First-principles data

- Co3Ge (space group Fm-3m): r²SCAN volume 11.3 Å³/atom
- TiGeF6 (space group R3): GW (G₀W₀@r2SCAN) computed VBM–CBM gap 7.40 eV
- Cu2GeO5 (space group R-3m): r²SCAN total magnetic moment per atom 0.00 μB per atom
- Sr3BiO5 (space group P4/mmm): r²SCAN volume 17.0 Å³/atom
- Fe3ScO6 (space group Pna21): r2SCAN+U bulk modulus B_0 172 GPa
- CaAl2HfO6 (space group Pnnm): r²SCAN volumetric mass density 5.53 g/cm^3, ΔE vs. competing phases 93 meV/atom, E_coh 6.66 eV per atom
- InBS3 (space group P-1): r2SCAN+rVV10 volumetric mass density 3.61 g/cm^3, ΔE vs. competing phases 31 meV/atom, E_coh 4.23 eV per atom
- CrO2 (space group I-42d): r2SCAN+U maximum local moment m_max 1.65 Bohr magnetons, saturation magnetic polarisation J_s 0.46 T, Fermi-level spin polarization magnitude 100 %, energy change from FM to the most stable non-FM ordering 22 meV per magnetic atom; vs experiment: CrO2 (P42/mnm): saturation magnetisation 0.647 T (298 K)
- Au3IrOF4 (space group P-1): r²SCAN maximum local moment m_max 0.55 Bohr magnetons, saturation magnetic polarisation J_s 0.02 T, Fermi-level spin polarization magnitude 40 %, energy change from FM to the most stable non-FM ordering -5 meV per magnetic atom
- CaAgVO4 (space group Cmcm), non-spin-polarized: r2SCAN+U computed VBM–CBM gap 2.43 eV
- BiMoO4 (space group I-4m2): r2SCAN+rVV10 volume 15.3 Å³/atom
- La2Sc3Ni5 (space group P21/m), non-spin-polarized: r²SCAN formation energy -0.38 eV per atom
- MnPt2AsF3 (space group P-1): r2SCAN+rVV10 maximum local moment m_max 4.12 Bohr magnetons, saturation magnetic polarisation J_s 0.00 T, Fermi-level spin polarization magnitude 0.00 %, energy change from FM to the most stable non-FM ordering -9 meV per magnetic atom
- Bi4OTe3IF3 (space group Cm): HSE06 computed min. direct gap 1.07 eV, computed band gap in the presence of spin-orbit coupling 0.96 eV
- V2Fe4BeSi (space group R-3m), (01-18) surface, no spin: r²SCAN surface formation energy 3.37 J m⁻²
- AuGa3O6 (space group P2/m): r²SCAN volume 13.6 Å³/atom
- Ti12Mn12N5 (space group F-43m): r²SCAN formation energy -0.73 eV per atom
- NbMn2AlC2(10-12) (space group P63/mmc): r²SCAN surface formation energy 1.69 J m⁻²
- Cu3Sn(111) (space group Pmma): GGA-PBEsol surface formation energy 1.02 J m⁻²
- HfInGa2 (space group Pmm2), non-spin-polarized: r²SCAN volumetric mass density 9.12 g/cm^3, E_coh 3.97 eV per atom, DOS at the Fermi level 0.306 per eV per atom
- NiTeO3 (space group Pnma): r2SCAN+U+rVV10 volume 11.6 Å³/atom
- BiV3O6 (space group P63/mcm): r2SCAN+U+rVV10 computed min. direct gap 0.26 eV
- PdTiO4 (space group Cmmm): r2SCANh total magnetic moment per atom 0.00 μB per atom
- ScInN2 (space group Fd-3m): r²SCAN volumetric mass density 6.49 g/cm^3, ΔE vs. competing phases 119 meV/atom, E_coh 5.02 eV per atom
- MnHf2TaN5 (space group Cm): r²SCAN volumetric mass density 9.70 g/cm^3, E_coh 6.73 eV per atom
- NiZnAsBr (space group R-3m): r2SCAN+rVV10 total magnetic moment per atom 0.00 μB per atom
- Mg2Sc2Te5 (space group P-1): r2SCAN+rVV10 computed min. direct gap 0.73 eV
- La2MnN2 (space group I4/mmm): r²SCAN bulk modulus B_0 106 GPa
- CoTi2WN5 (space group C2/m): r²SCAN formation energy -0.94 eV per atom
- FeMoO4 (space group C2/m), start: HSE06: G₀W₀@HSE06 bandgap from single-shot GW on top of HSE06 1.68 eV, minimum direct quasiparticle gap within a single spin channel (G_0W_0, HSE06 starting point) 1.70 eV, CBM exchange splitting (G0W0, HSE06 starting point) 0.00 eV, VBM spin splitting (G0W0, HSE06 starting point) 0.00 eV
- C1b MnAuSn: r²SCAN formation energy -0.26 eV per atom
- Ag2Zn2S3 (space group F222): r2SCAN+rVV10 volumetric mass density 5.19 g/cm^3, E_coh 3.20 eV per atom